First-principles data

According to r2SCAN+rVV10, the Al(111) surface carrying 21.8 adsorbed hydrogen atoms per nm², with no termination before adsorption (0.83 nm² cell) (remark: a rebuilt layer, which a real surface needn't reach; from a provisional projection) has a mean ICOHP of the intact back bonds to Al before the modification (lifted surface Al bonded to 6 H of the added atoms) of -2.21 eV and a mean ICOHP of the intact back bonds to Al after the modification (lifted surface Al bonded to 6 H of the added atoms) of -0.61 eV. At the PBEsol level, the open [112̄] step on the (111) surface of nickel disilicide (fluorite structure, unreconstructed, terrace ending in a whole Si-Ni-Si layer, one layer high, from the vicinal (132) surface with terraces 7.6 Å wide, second lowest-energy edge termination in PBEsol at midway chemical potentials, whose least coordinated atom is Si with 5 neighbours, with 1 more Si atom per period than the crystal and its terraces would have, mean over the Si atoms with 6 neighbours within 2.80 Å) shows an outward displacement from the bulk site (normal to the vicinal surface) of -0.11 Å and a mean change in its bond lengths from the bulk of -1.8 %. At the ωB97M-V//ωB97X-D3(BJ) level, gaseous ICl2 (name: iodine dichloride) (remark: not checked against measurements; spin-contaminated) shows a vertical ionization energy of 10.14 eV. According to transition-state theory on r2SCAN+rVV10, trimethylaluminium adsorbed on methyl-functionalized amorphous SiO₂ (model of SiOCH) with 2.8 Si-CH₃/nm² and 1.4 OH/nm² (1.45 nm² cell, gas at 10 Pa) (remark: not checked against measurements; one patch of a glass that a learned potential made; the slab may have a lower form) has a log10 of the equilibrium fractional coverage by the intact molecule, ignoring reactions (250 °C) of -4.8. At the transition-state theory on HSE06-D3(BJ)//r2SCAN+rVV10 level, the reaction [C5H7O2]* + WCl5 → Cl* + [C5H7O2]WCl4 at a full inhibitor layer of acetylacetone (enol) (bound by Hacac + OH* → C5H7O2* + H2O; 3.6 per nm²) on a-Al₂O₃ with a surface OH coverage of 7.2 per nm² (1.11 nm² cell, gas at 10 Pa) (remark: not checked against measurements; from a constrained structure, not a true saddle; one patch of a glass that a learned potential made; the slab has a lower form; the true top may be higher; with estimated vibrations) shows a log10 of the net rate per site in s⁻¹, ignoring competing reactions (250 °C) of -24.8, a log10 of the net rate per site in s⁻¹, ignoring competing reactions (400 °C) of -19.4 and a log10 of the net rate per site in s⁻¹, ignoring competing reactions (550 °C) of -16.0. According to HSE06, interstitial hydrogen close to the interface of SiO₂ with the (001) face of silicon (model 2) (7.3 Å into the Si from interface 1, bonded to 2 Si at charge +1, bonded to 1 Si at charge -1) (remark: one site in one model; shallow levels aren't counted; its depth differs with its charge) has a stable charge with the Fermi level at the VBM of Si of 1 e and a stable charge with the Fermi level at the CBM of Si of -1 e. At the transition-state theory on HSE06-D3(BJ)//r2SCAN+rVV10 level, the reaction O-H* + Hf(NMe2)4 → O-Hf(NMe2)3* + HNMe2 (Hf(NMe2)4 = tetrakis(dimethylamido)hafnium) at a full inhibitor layer of ethanethiol (bound by EtSH + OH* → C2H5S* + H2O; 3.3 per nm²), less one molecule per cell, on a-HfO₂ with a surface OH coverage of 6.7 per nm² (1.19 nm² cell, gas at 10 Pa) (remark: not checked against measurements; an unconfirmed saddle; one patch of a glass that a learned potential made; with estimated vibrations) shows a Arrhenius activation energy of the reaction from the adsorbed state (250 °C) of 0.05 eV, a log10 of the rate constant of the reaction from the adsorbed state in s⁻¹ (250 °C) of 9.4, a log10 of the reverse rate constant in s⁻¹ (250 °C) of 11.5 and a log10 of the reaction probability per collision (250 °C) of 0.0. According to rev-vdW-DF2//r2SCAN+rVV10, initially clean beta-Si₃N₄(101̄0) after adsorption of 6.8 × 10¹⁴ HF molecules/cm² (1.32 nm² cell) (remark: a rebuilt layer, which a real surface needn't reach) has a shift of the vacuum level from the unmodified surface (against the potential deep in the slab) of -0.63 eV. At the rev-vdW-DF2 level, the reaction cyclo[CH2CH2CHCHCH]* → CpH* + H* on Al-terminated γ-TiAl(110) shows a C-H distance in the transition state (breaking bond) of 1.54 Å, a magnitude of the transition state's imaginary frequency (rigid slab) of 1111 cm-1, a net Bader charge on the adsorbate in the transition state of -0.98 e and a zero-point correction to the forward barrier of -0.19 eV. According to optB88-vdW//r2SCAN+rVV10, tetrakis(dimethylamido)hafnium adsorbed on a full inhibitor layer of butylphosphonic acid (bound by BuPO3H2 + OH* → PC4H10O3* + H2O; 3.4 per nm²), less one molecule per cell, on a-TiO₂ with a surface OH coverage of 4.1 per nm² (1.46 nm² cell) (remark: not checked against measurements; a better pose may have been missed; one patch of a glass that a learned potential made; the adsorbed precursor has a lower state, perhaps behind a barrier; the reference layer relaxed to a lower form) has a molecular adsorption energy (negative if bound) of -1.02 eV. According to harmonic transition-state theory on RPBE//rev-vdW-DF2, the transformation of the adsorbed C(CH)CCCHCH ring into CHCCHCHCC* at the Si-terminated PtSi(011) surface (axes chosen so that b < a < c) has a log10 of the forward rate constant in s⁻¹ (200 °C) of -11.7, a log10 of the forward rate constant in s⁻¹ (300 °C) of -7.2, a log10 of the forward rate constant in s⁻¹ (400 °C) of -4.0 and a log10 of the backward rate constant in s⁻¹ (300 °C) of -6.4. According to rev-vdW-DF2//PBE0-D3(BJ), the gas-phase reaction Al(N(CH3)2)2(hfac) → AlH(N(CH3)2)(hfac) + CH3NCH2 (hfac: hexafluoroacetylacetonate) (remark: not checked against measurements) has a reaction enthalpy at 298 K of 154.3 kJ/mol. According to RPA+rSE@PBEsol//r2SCAN+rVV10, HCl/Cl/Si₀.₅Ge₀.₅(100)-(2×1) with 1 ML Cl, i.e. one Cl per surface dimer atom (coverage 0.82 per nm², intact) (remark: not checked against measurements; one random arrangement of the alloy) has an adsorption energy (negative if bound) of -0.16 eV. At the LDA level, polar orthorhombic (Pca21) ZrO2 with Sm on 6.25% of the cation sites and compensating vacancies on 1.56% of the O sites (stress-free, one quasi-random Zr30Sm2O63 cell) (remark: not checked against measurements) shows a Hill bulk modulus of 215 GPa and a Hill shear modulus of 99 GPa. At the transition-state theory on optB88-vdW//r2SCAN+rVV10 level, dicarbonyl(cyclopentadienyl)(ethyl)ruthenium adsorbed on hydroxylated m-ZrO₂(1̄11) slab carrying 4.5 bridging OH per nm² (1.33 nm² cell, gas at 10 Pa) (remark: not checked against measurements) shows a log10 of the equilibrium fractional coverage by the intact molecule, ignoring reactions (250 °C) of -6.5. According to rev-vdW-DF2, COOH(a) → CO₂(a) + H(a) on the Si-terminated (112) face of the tetragonal polymorph of WSi₂ (remark: this method missed its lab check) has an activation barrier from the adsorbed reactant of 0.16 eV.